## NaLaZr₂O₆ (space group Imm2)
DFT-PBE results
remark: doubtful: it includes the strain energy of another functional's geometry
energy relative to the Amm2 phase: -21.53 meV/atom

## cubic perovskite PbZrO₃
DFT-PBEsol results
energy relative to the Amm2 phase: 46.00 meV/atom

## BaCaZr₂O₆ (space group P4/mmm)
rigid-ion Morse (force field) results
energy relative to the Amm2 phase: 3.39 meV/atom

## Sr2ZrTiO6 (space group Amm2), started as Cm
DFT-PBE results
energy relative to the Amm2 phase: 0.00 meV/atom

## Sr2ZrSnO6 (space group I4/m)
SevenNet-l3i5+D3(BJ) (machine-learned potential) results
energy relative to the Amm2 phase: -52.18 meV/atom

## RbTaO₃ (space group R3m)
r²SCAN+D3(BJ)-ATM results
energy relative to the Amm2 phase: 0.01 meV/atom